Crystal  Space group  Case  Theory  Remark  Result  experiment
iron  Fm-3m  -  DFT-PBEsol  doubtful  lattice constant a 3.404 Å; density 9.400 g/cm³; mean distance to the nearest neighbour 2.407 Å; shortest distance from Fe to its first shell of neighbours 2.407 Å; longest distance from Fe to its first shell of neighbours 2.407 Å  a = 3.591 Å (γ, fcc, 295 K); Fe (α, Im-3m): density 7.87 g/cm³
magnesium manganese antimonide (MgMnSb$_2$)  P4/nmm  -  DFT-PBEsol  -  lattice constant a 4.217 Å; lattice constant c 9.716 Å; density 6.205 g/cm³; mean distance to the nearest neighbour 2.839 Å  -
In$_3$GaP$_2$As$_2$  Pmm2  -  DFT (r2SCAN)  -  lattice constant a 4.153 Å; lattice constant b 8.354 Å; lattice constant c 5.898 Å; density 5.079 g/cm³; mean distance to the nearest neighbour 2.499 Å  -
scandium indium aluminum nitride (ScInAl$_2$N$_4$)  Pm  +0.5% (100) biaxial strain  DFT-PBEsol  -  lattice constant a 5.107 Å; lattice constant b 3.308 Å; lattice constant c 5.904 Å; density 4.491 g/cm³; mean distance to the nearest neighbour 1.948 Å; shortest distance from Sc to its first shell of neighbours 2.065 Å  -